Q: What does DFT (r2SCAN) give for AgCd3 [P-6m2]?
A: The net magnetization is 0.00 Bohr magnetons per atom.

Q: What does r2SCAN+U give for SnV3O8 [P1]?
A: The bulk elastic modulus is 207 GPa.

Task: estimate the DFT (r2SCAN) result for the half-Heusler MgPtSb(110) surface [F-43m].
Answer: specific surface energy 0.99 J m-2

Q: What does hybrid DFT (HSE06) give for BeAl2SiN4 [Pc] (temperature: 300, grain: 20)?
A: The lattice thermal conductivity along the most conductive direction at 300 K from the Boltzmann transport equation with HSE06 is 128.89 W m-1 K-1, the directionally averaged lattice thermal conductivity κ_L of the isotopically pure crystal at 300 K from the HSE06 phonon BTE is 120.69 W m-1 K-1, the Γ_4ph/Γ_total of heat-carrying modes (300 K, BTE, HSE06) is 1.5 %, the MFP below which phonons contribute 50% of κ_lat at 300 K (HSE06, BTE) is 249.4 nm, the κ_L along a at 300 K (HSE06, BTE) is 127.58 W m-1 K-1 and the κ_L along b at 300 K (BTE, HSE06) is 106.15 W m-1 K-1.

Task: estimate the DFT (r2SCAN) result for the (301) surface of Pd2Se [Pnma].
Answer: work function Φ 5.09 eV

Q: What does DFT (r2SCAN) give for the tetragonal HfRe₅Ta₄(110) surface [P4/mmm]?
A: The specific surface energy is 3.30 J m-2.

Q: What does Boltzmann equation in r2SCAN+U give for triclinic iron pyroborate (Fe₂B₂O₅) [P-1] (remark: without scattering by spins)?
A: The r2SCAN+U Boltzmann-transport phonon thermal conductivity anisotropy factor (highest/lowest direction) at T = 300 K is 1.46, the lattice thermal conductivity along the least conductive direction at 300 K (BTE, r2SCAN+U) is 3.13 W m-1 K-1 and the isotropically averaged lattice contribution to the thermal conductivity at 300 K (DFT+U, r2SCAN functional) is 3.78 W m-1 K-1.

Q: What does DFT (r2SCAN) give for trigonal indium tellurate (In₂TeO₆) [P321]?
A: The maximum electromechanical coupling coefficient k_t² is 0.1 %, the highest longitudinal piezoelectric charge constant is 1.1 pC/N, the e_33,max is 0.16 C m⁻², the largest transverse piezoelectric stress coefficient e31,f of a film clamped in plane is 0.30 C m⁻², the highest longitudinal piezoelectric g constant is 11.0 mV m/N and the maximum energy harvesting figure of merit e31,f²/ε is 0.9 GPa.

Measurements on GaN (P63mc) find a band gap of 3.44 eV (direct).
Q: What does hybrid DFT (HSE06) give for rock salt gallium nitride?
A: The theoretical electronic band gap is 1.90 eV.

Task: estimate the DFT (r2SCAN) result for the trigonal C₂PtRb₂(21-30) surface [P-3m1].
Answer: specific surface energy 0.36 J m-2

Task: estimate the DFT-PBEsol result for orthorhombic Au₃Pd₄ [Immm].
Answer: formation energy from the elements -0.07 eV/atom

Q: What does DFT (r2SCAN) give for AlZr4N3 [P63/mmc]?
A: The bulk elastic modulus is 190 GPa.